First-principles data

At the r²SCAN level, an O vacancy with 2 N in place of 2 O beside it near the interface of amorphous Al2O3 on amorphous InGaZnO4 (1.2 Å into the amorphous Al2O3 from interface 1) (remark: one site in one model; shallow levels aren't counted; the defect moves or rebonds away from this site; includes a wider rearrangement of the stack) shows a lowest-formation-energy charge state with the Fermi level at the valence band edge of amorphous InGaZnO4 of 4 e and a most stable charge state when E_F lies at the CBM of a-InGaZnO4 of 0.00 e.
At the HISS level, oxygen vacancy with incorporated hydrogen near the interface between amorphous SiO2 and the amorphous InGaZnO4 beneath it (3.3 Å into the a-InGaZnO4 from interface 1) (remark: one site in one model; shallow levels aren't counted; the passivant doesn't stay bonded at the defect; includes a wider rearrangement of the stack; its depth differs with its charge) shows a lowest-formation-energy charge state with the Fermi level at the valence band edge of amorphous InGaZnO4 of 3 e and a most stable charge state when E_F lies at the CBM of a-InGaZnO4 of 1 e.